First-principles data

According to r²SCAN+rVV10, orthorhombic HgF₂ (mercury difluoride) in Pnma has a mass per unit volume of 10.40 g cm⁻³, a decomposition energy ΔEd (compound minus competing phases) of -231 meV per atom and a crystal binding energy relative to isolated atoms of 2.50 eV atom⁻¹. In experiments on HgF2 (Fm-3m), the cohesive energy is 2.25 eV per atom (heats of formation).
At the r²SCAN+D4 level, triclinic Si₆I₇Br₇ in P1 shows a magnitude of the lattice energy of 149.9 kJ/mol.
According to r²SCAN+U, tetragonal CrMoO₄ in I4₁md has a largest site-resolved magnetic moment of 2.41 μ_B, a volume magnetization μ0M of 0.73 T and an energy advantage of parallel spin alignment over the best alternative arrangement of 18 meV per magnetic atom.
According to DFT-r2SCAN, trigonal CaAl₂Ge₂ in P3̄m1 has a mass per unit volume of 3.69 g cm⁻³, a decomposition energy ΔEd (compound minus competing phases) of -136 meV per atom, a crystal binding energy relative to isolated atoms of 3.89 eV atom⁻¹ and a D(EF) of 0.05 per eV per atom.
At the r²SCAN+U level, tetragonal Ac₂NiCoO₆ in I4/m shows an E_form of -2.49 eV atom⁻¹.
At the DFT-HSE06 level, cubic Mg₂Hg₂SF₆ in Fd3̄m shows a calculated lowest direct bandgap of 4.50 eV.
According to DFT-PBE, orthorhombic ZrTaBN in Cmcm has an E_form of -1.21 eV atom⁻¹.
According to DFT-r2SCAN, tetragonal ScMnGa₅ in P4/mmm has an E_form of -0.36 eV atom⁻¹.
According to HSE06 with spin-orbit coupling, rhombohedral PbBi₂Se₄ in R3̄m has a spin–orbit lowering of the HSE06 gap Eg of 0.76 eV.
According to DFT-PBE, cubic Lu₂FeP₂ in Pn3̄m has a mass per unit volume of 8.02 g cm⁻³, a decomposition energy ΔEd (compound minus competing phases) of 498 meV per atom, a crystal binding energy relative to isolated atoms of 4.81 eV atom⁻¹ and a D(EF) of 0.38 per eV per atom.
At the r²SCAN+rVV10 level, monoclinic LiCuCl₂ in C2/m shows a net spin moment of 0.00 μB/atom.
According to DFT-PBE, monoclinic AuIrF₈ in C2 has a mass per unit volume of 4.96 g cm⁻³, a decomposition energy ΔEd (compound minus competing phases) of 67 meV per atom and a crystal binding energy relative to isolated atoms of 3.22 eV atom⁻¹.
According to r²SCAN+rVV10, Ba3Bi2Te2S4 in R-3m has a volume of 32.3 Å^3/atom.
According to DFT-r2SCAN, orthorhombic Rb₂Na₃TlO₄ in Ibam has a net spin moment of 0.00 μB/atom.
According to r²SCAN+rVV10, PdClF in I41 has a mass per unit volume of 4.97 g cm⁻³, a decomposition energy ΔEd (compound minus competing phases) of 48 meV per atom and a crystal binding energy relative to isolated atoms of 3.24 eV atom⁻¹.
According to DFT-r2SCAN, Na2O2 in P-62m has a calculated lowest direct bandgap of 2.93 eV.
At the r²SCAN+U level, CrVSiO5 in C2/c shows a net spin moment of 0.00 μB/atom.
At the DFT-r2SCAN level, tetragonal Li₂OsO₄ in I4₁md shows a net spin moment of 0.00 μB/atom.
According to HSEsol, BrCl in Cmcm has a calculated lowest direct bandgap of 3.30 eV, a mass per unit volume of 3.03 g cm⁻³ and a decomposition energy ΔEd (compound minus competing phases) of 10 meV per atom.
According to DFT-PBE, hexagonal LaFe₂Co₃ in P6/mmm has a largest site-resolved magnetic moment of 2.57 μ_B, a volume magnetization μ0M of 1.16 T, an absolute value of the spin polarization at EF of 48 % and an energy advantage of parallel spin alignment over the best alternative arrangement of 77 meV per magnetic atom.
According to DFT-PBE, LiSc4Sn3 in P-31m has an E_form of -0.59 eV atom⁻¹.
According to DFT-r2SCAN, rhombohedral K₂BaMo₂O₈ in R3̄m has a mass per unit volume of 4.00 g cm⁻³, a decomposition energy ΔEd (compound minus competing phases) of -5 meV per atom and a crystal binding energy relative to isolated atoms of 5.41 eV atom⁻¹.
At the G₀W₀@r²SCAN level, orthorhombic La₂SnO₂S₃ in Cmc2₁ shows a G0W0-corrected r2SCAN minimum direct band gap of 3.24 eV and a r2SCAN-based G0W0 direct–fundamental gap difference of 0.00 eV.
According to DFT-r2SCAN, tetragonal K₂LaCuNbO₇ in I4mm has a calculated bandgap energy of 0.00 eV.
At the r²SCAN+rVV10 level, monoclinic Sc₂GeF₈ in Pm shows a mass per unit volume of 2.91 g cm⁻³, a decomposition energy ΔEd (compound minus competing phases) of 45 meV per atom and a crystal binding energy relative to isolated atoms of 5.46 eV atom⁻¹.
At the DFT-r2SCAN level, tetragonal LaCo₈BeSi₄ in I4/mcm shows a volume of 12.1 Å^3/atom.
At the DFT-r2SCAN level, LiHg3 in P63/mmc shows a volume of 21.5 Å^3/atom.
According to DFT-r2SCAN, tetragonal Mn₃Fe₈AlS₁₆ in P4̄m2 has a volume of 18.3 Å^3/atom.
According to DFT-r2SCAN, rhombohedral RbLiCd₃S₄ in R3m has a net spin moment of 0.00 μB/atom.
According to r²SCAN+U+rVV10, tetragonal CrVO₄ (chromium(III) vanadate) in I4₁md has an E_form of -2.32 eV atom⁻¹.
At the r²SCAN+U level, rhombohedral Co₆Fe₃Ge₃O₁₆ in R3m (remark: the magnetic order is undecided) shows a net spin moment of 0.79 μB/atom.
According to DFT-r2SCAN, orthorhombic CaAlBO₄ in Pnma has an E_form of -3.11 eV atom⁻¹.